First-principles data

With rev-vdW-DF2, we obtain for a neutral Au-on-Ag antisite (site 3 of 3) in AuAg5Zn6 (P-1) (24-atom cell) (remark: doubtful: the k-mesh, or the interpolation on it, may be too coarse) a density of states within about 0.4 eV of the Fermi level of 0.233 states/eV per atom.
With r2SCAN+D3(BJ), we obtain for Ti₄MoRu₃ intermetallic (P4/mmm) a density of states within about 0.4 eV of the Fermi level of 0.537 states/eV per atom.
Calculations on Co at a substitutional site in Cr (Im-3m) (12.5% Co substitution) with WC (remark: doubtful) yield a density of states within about 0.4 eV of the Fermi level of 0.768 states/eV per atom, a spin polarisation near the Fermi level of 18.45 %, a net spin moment of the cell of 2.595 μB and a largest spin moment on one atom of 1.090 μB.
With GGA-PBEsol, we obtain for substitutional Li on the Ga site (site 2 of 2) in ordered MnCo₂Ga₀.₇₅Al₀.₂₅ (R-3m) (on 1 of 9 sublattice sites) a density of states within about 0.4 eV of the Fermi level of 0.807 states/eV per atom, a spin polarisation near the Fermi level of 59.91 %, a net spin moment of the cell of 46.89 μB and a largest spin moment on one atom of 2.627 μB.
With r2SCAN+SOC, we obtain for a neutral P vacancy (site 1 of 2) in In3N2P (P3m1) (36-atom cell) a density of states within about 0.4 eV of the Fermi level of 0.093 states/eV per atom.
With r²SCAN, we obtain for Tl substituting for In in Y6In2N (Fm-3m) (1 in 8) (remark: doubtful) a density of states within about 0.4 eV of the Fermi level of 0.744 states/eV per atom.
Calculations on Ir₃Al₄ intermetallic (R-3m) with SG4 yield a density of states within about 0.4 eV of the Fermi level of 0.401 states/eV per atom.
Calculations on TaGe2 (P3212) with OFR2 yield a density of states within about 0.4 eV of the Fermi level of 0.316 states/eV per atom.
With r²SCAN, we obtain for a neutral N vacancy (site 1 of 3) in zirconium titanium nitride Zr₅TiN₆ (P-3m1) (supercell size: 36 atoms) a density of states within about 0.4 eV of the Fermi level of 0.354 states/eV per atom.
Calculations on a neutral Ga vacancy in MgAu₈Ga₂ intermetallic (P-1) (supercell size: 33 atoms) with WC yield a density of states within about 0.4 eV of the Fermi level of 0.258 states/eV per atom.
Calculations on LaPd4B (P6/mmm) with GGA-PBEsol yield a density of states within about 0.4 eV of the Fermi level of 0.366 states/eV per atom.
With AM05, we obtain for the calcium lanthanum silver silicide CaLaAgSi₃ (Fmmm) a density of states within about 0.4 eV of the Fermi level of 0.366 states/eV per atom.
With r2SCAN+SOC, we obtain for substitutional Zn on the Si site (site 2 of 4) in palladium nickel silicide Pd₃NiSi₄ (Pm) (on 1 of 16 sublattice sites) a density of states within about 0.4 eV of the Fermi level of 0.258 states/eV per atom.
With vdW-DF3-opt1, we obtain for a neutral In-on-Ti antisite defect (next to 4 Sn and 8 Ti) in Ti₅In₂Sn intermetallic (I4/mmm) (supercell size: 40 atoms) a density of states within about 0.4 eV of the Fermi level of 1.026 states/eV per atom.
With HISS, we obtain for a neutral N interstitial defect in Sr₂Ca₆IrPd intermetallic (Fm-3m) (supercell size: 40 atoms) a density of states within about 0.4 eV of the Fermi level of 0.566 states/eV per atom.
Calculations on Al substituting for Ga in GaB4P5 (R3m) (1 in 4) with GGA-PBEsol yield a density of states within about 0.4 eV of the Fermi level of 0.107 states/eV per atom.
With GAM, we obtain for substitutional S on the N site (next to 1 Hf and 5 Ti) in ordered Hf₀.₅Ti₂.₅N₂ (P-1) (on 1 of 12 sublattice sites) a density of states within about 0.4 eV of the Fermi level of 0.610 states/eV per atom.
With HSEsol, we obtain for Pt substituting for Co in Co2ZrSi2 (I4/mmm) (1 in 10) a density of states within about 0.4 eV of the Fermi level of 0.303 states/eV per atom.
With GGA-PBEsol, we obtain for a neutral Ca vacancy in calcium cobalt nickel silicide CaCoNiSi₂ (I-4m2) (supercell size: 25 atoms) a density of states within about 0.4 eV of the Fermi level of 0.649 states/eV per atom.
Calculations on the cobalt lithium zinc germanide Co₈Li₃ZnGe₄ (I4/mmm) with r²SCAN yield a density of states within about 0.4 eV of the Fermi level of 0.471 states/eV per atom and an energy of mixing from Co2ZnGe and Co2LiGe in the P4/mmm structure of -33.38 meV/atom.
Calculations on the hafnium niobium carbide Hf₂Nb₃C₅ (C2/m) with HSE06 yield a density of states within about 0.4 eV of the Fermi level of 0.234 states/eV per atom.
Calculations on Zr₂Cu₂Ga₃ intermetallic (P2₁/m) with r²SCAN yield a density of states within about 0.4 eV of the Fermi level of 0.343 states/eV per atom.
With r2SCAN+SOC, we obtain for A15 Ta₃Au (Pm-3n) a density of states within about 0.4 eV of the Fermi level of 1.015 states/eV per atom.
Calculations on ordered CrW₀.₅Mo₀.₅N₂ (P3m1) with OFR2 yield a density of states within about 0.4 eV of the Fermi level of 0.609 states/eV per atom.